Q: What does RPBE//r²SCAN+rVV10 give for the etch step (*O)3TiF + HF(g) → (*O)2TiF2···*OH (HF adding across the Ti-O back bond; Ti in place of the reacting Si atom) on α-cristobalite SiO2(101) with 4.9 single silanols per nm² (1.63 nm² cell) (remark: r2SCAN+rVV10 missed its lab check on barriers)?
A: The ΔE‡ relative to the adsorbed reactants is 0.23 eV, the barrier height relative to the separated reactants is 0.31 eV, the activation energy of the reverse reaction is 0.33 eV and the ΔE‡_overall (maximum of Ej − Ei with state j after state i) is 0.31 eV.